Calculated properties

crystal, system, method, remark, result
formation of AsH2Br and AlBr(OH)2(H2O) from Br2 and Al(OH)2(AsH2)(H2O) in aqueous solution, "undissociated molecules at 1 mol/L in pure water, no explicit solvent", LC-ωPBE-D3(BJ)/SMD//B3LYP-D4, checked against only a few measurements, ΔG_rxn at 25 °C -262.8 kJ/mol
formation of SiF3(OCH2SiH3) and H2O from SiF3(CH2SiH3) and H2O2 in aqueous solution, "undissociated molecules at 1 mol/L in pure water, no explicit solvent", ωB97M-V/SMD//B3LYP-D4, checked against only a few measurements, ΔG_rxn at 25 °C -290.3 kJ/mol; Δ_rE (electronic) -305.4 kJ/mol
the aqueous reaction H2O + Si(OH)3(SiF3) → SiH(OH)3 + SiF3(OH), "undissociated molecules at 1 mol/L in pure water, no explicit solvent", ωB97M-V/C-PCM//B3LYP-D4, checked against only a few measurements, ΔG_rxn at 25 °C -139.0 kJ/mol
aqueous-phase reaction between H2O2 and Hf(OH)3(NHHf(OH)3) producing Hf(OH)3(OOH) and Hf(OH)3(NH2), "undissociated molecules at 1 mol/L in pure water, no explicit solvent", LC-ωPBE-D3(BJ)/SMD//B3LYP-D4, checked against only a few measurements, ΔG_rxn at 25 °C -63.9 kJ/mol
"CH3COOH + Si(OH)3(OSiF3) = SiF3(OC(O)(CH3)) + Si(OH)4 (aqueous, forward reaction)", "undissociated molecules at 1 mol/L in pure water, no explicit solvent", PBE0-D3(BJ)/SMD//B3LYP-D4, checked against only a few measurements, ΔG_rxn at 25 °C 41.7 kJ/mol
formation of SiHF3 and Si(OH)4 from H2O and Si(OH)3(SiF3) in aqueous solution, "undissociated molecules at 1 mol/L in pure water, no explicit solvent", ωB97M-V/SMD//B3LYP-D4, checked against only a few measurements, ΔG_rxn at 25 °C -138.6 kJ/mol; Δ_rE (electronic) -122.4 kJ/mol
the aqueous reaction HBr + Se(GeH3)(GeH2OH) → SeH(GeH3) + GeH2Br(OH), "undissociated molecules at 1 mol/L in pure water, no explicit solvent", r2SCAN-D4/SMD//B3LYP-D4, checked against only a few measurements, ΔG_rxn at 25 °C -29.7 kJ/mol
the aqueous reaction H3PO4 + Ge(OH)(SiH3)3 → H2O + P(O)(OH)2(OGe(SiH3)3), "undissociated molecules at 1 mol/L in pure water, no explicit solvent", ωB97M-V/SMD//B3LYP-D4, checked against only a few measurements, ΔG_rxn at 25 °C -17.6 kJ/mol; Δ_rE (electronic) -37.9 kJ/mol
the aqueous reaction SiF3(CH2SiH3) + S(O)2(OH)(OOH) → SiF3(OCH2SiH3) + H2SO4, "undissociated molecules at 1 mol/L in pure water, no explicit solvent", r2SCAN-D4/SMD//B3LYP-D4, checked against only a few measurements, ΔG_rxn at 25 °C -301.5 kJ/mol
formation of ZnBr(OH)(H2O)2 and SeHBr from Br2 and Zn(OH)(SeH)(H2O)2 in aqueous solution, "undissociated molecules at 1 mol/L in pure water, no explicit solvent", DLPNO-CCSD(T)/CBS//B3LYP-D4 plus ωB97M-V/SMD solvation, checked against only a few measurements, ΔG_rxn at 25 °C -119.8 kJ/mol
aqueous-phase reaction between H2O2 and Si(OH)3(NHSi(OH)3) producing Si(OH)3(NH2) and Si(OH)3(OOH), "undissociated molecules at 1 mol/L in pure water, no explicit solvent", r2SCAN-D4/SMD//B3LYP-D4, checked against only a few measurements, ΔG_rxn at 25 °C -20.8 kJ/mol
aqueous-phase reaction HF + Si(OH)3(N(CH3)(SiH3)) → SiH3(NHCH3) + SiF(OH)3, "undissociated molecules at 1 mol/L in pure water, no explicit solvent", PBE0-D3(BJ)/SMD//B3LYP-D4, checked against only a few measurements; the continuum hydrates HF too weakly, ΔG_rxn at 25 °C -76.1 kJ/mol
formation of SiF2(ONH2)(SiH3) and H2 from SiHF2(SiH3) and NH2OH in aqueous solution, "undissociated molecules at 1 mol/L in pure water, no explicit solvent", r2SCAN-D4/SMD//B3LYP-D4, checked against only a few measurements, ΔG_rxn at 25 °C -85.6 kJ/mol
aqueous-phase reaction between Si(NH2)(SiH3)2(NHSiH3) and H3PO4 giving Si(NH2)(SiH3)2(OP(O)(OH)2) and SiH3(NH2), "undissociated molecules at 1 mol/L in pure water, no explicit solvent", LC-ωPBE-D3(BJ)/SMD//B3LYP-D4, checked against only a few measurements, ΔG_rxn at 25 °C -45.6 kJ/mol
the aqueous reaction NH2OH + SiH2(GeH3)2 → SiH(GeH3)2(ONH2) + H2, "undissociated molecules at 1 mol/L in pure water, no explicit solvent", r2SCAN-D4/SMD//B3LYP-D4, checked against only a few measurements, ΔG_rxn at 25 °C -41.2 kJ/mol
"SiF3(OSiF3) + H3PO4 = SiF3(OP(O)(OH)2) + SiF3(OH) (aqueous, forward reaction)", "undissociated molecules at 1 mol/L in pure water, no explicit solvent", DLPNO-CCSD(T)/CBS//B3LYP-D4 plus ωB97M-V/SMD solvation, checked against only a few measurements, ΔG_rxn at 25 °C 11.2 kJ/mol